Simulation summary

With r2SCAN meta-GGA, we obtain for Ca3AsP (Pnma) a modulus of rigidity (G) of 28 GPa and a modulus of elasticity of 71 GPa. With r2SCAN+U+rVV10, we obtain for CdMnGeO₄ (Pnma, No. 62) a modulus of rigidity (G) of 42 GPa and a modulus of elasticity of 113 GPa. Calculations on AgMgZnInTe₄ (I-4, No. 82) with r2SCAN+rVV10 yield a modulus of rigidity (G) of 16 GPa and a modulus of elasticity of 42 GPa. Calculations on Ge₃SiO₈ (C2/m, No. 12) with r2SCAN meta-GGA yield a modulus of rigidity (G) of 165 GPa and a modulus of elasticity of 410 GPa. With r2SCAN meta-GGA, we obtain for MoN2 (P-6m2) a modulus of rigidity (G) of 218 GPa and a modulus of elasticity of 541 GPa. With r2SCAN+U, we obtain for MgMoO₃ (Pnma, No. 62) a modulus of rigidity (G) of 86 GPa and a modulus of elasticity of 225 GPa. Calculations on Ti₅Co₂B₁₂ (Immm, No. 71) with r2SCAN meta-GGA yield a modulus of rigidity (G) of 246 GPa and a modulus of elasticity of 566 GPa. With r2SCAN meta-GGA, we obtain for Y₂Rh₅AlB₂ (P4/mbm, No. 127) a modulus of rigidity (G) of 91 GPa and a modulus of elasticity of 235 GPa. With r2SCAN+rVV10, we obtain for Li4Tl2BiSb (P63/mmc) a modulus of rigidity (G) of 22 GPa and a modulus of elasticity of 55 GPa. With r2SCAN meta-GGA, we obtain for ZnScGaZrN₄ (R3m, No. 160) a modulus of rigidity (G) of 114 GPa and a modulus of elasticity of 286 GPa. Calculations on Ag2VO(SO4)2 (Cc) with r2SCAN+U+rVV10 yield a modulus of rigidity (G) of 18 GPa and a modulus of elasticity of 47 GPa. With r2SCAN meta-GGA, we obtain for TbFe₄Ge₂ (P4₂/mnm, No. 136) a modulus of rigidity (G) of 32 GPa and a modulus of elasticity of 89 GPa. With r2SCAN+U, we obtain for MgFeV₄O₁₂ (P2/m, No. 10) a modulus of rigidity (G) of 40 GPa and a modulus of elasticity of 97 GPa. With r2SCAN meta-GGA, we obtain for V₃Mn₂C₄ (P-3m1, No. 164) a modulus of rigidity (G) of 157 GPa and a modulus of elasticity of 389 GPa. With r2SCAN+U, we obtain for MnFe₃O₂(PO₄)₂ (C2, No. 5) a modulus of rigidity (G) of 69 GPa and a modulus of elasticity of 180 GPa. Calculations on post-perovskite NaCoF₃ with r2SCAN+U yield a modulus of rigidity (G) of 30 GPa and a modulus of elasticity of 80 GPa. With r2SCAN meta-GGA, we obtain for Zr₂B₂N (R-3m, No. 166) a modulus of rigidity (G) of 199.3 GPa and a modulus of elasticity of 472 GPa. With r2SCAN+rVV10, we obtain for KCuS (P63/mmc) a modulus of rigidity (G) of 31 GPa and a modulus of elasticity of 78 GPa. Calculations on NaBaAlWO6 (P4/nmm) with r2SCAN meta-GGA yield a modulus of rigidity (G) of 102 GPa and a modulus of elasticity of 257 GPa. Calculations on Hg₂GeSiAs₄ (I-4, No. 82) with r2SCAN+rVV10 yield a modulus of rigidity (G) of 33 GPa and a modulus of elasticity of 84 GPa. Calculations on Mn₃Si₂O₁₀ (Pnnm, No. 58) with r2SCAN+U yield a modulus of rigidity (G) of 163 GPa and a modulus of elasticity of 409 GPa. Calculations on MnVO₃-II with r2SCAN+U yield a modulus of rigidity (G) of 97 GPa and a modulus of elasticity of 250 GPa. Calculations on La7Ti4OsO21 (P3c1) with r2SCAN+U yield a modulus of rigidity (G) of 76 GPa and a modulus of elasticity of 197 GPa. With r2SCAN+rVV10, we obtain for CdZnTe₂ (P-4m2, No. 115) a modulus of rigidity (G) of 18 GPa and a modulus of elasticity of 48 GPa.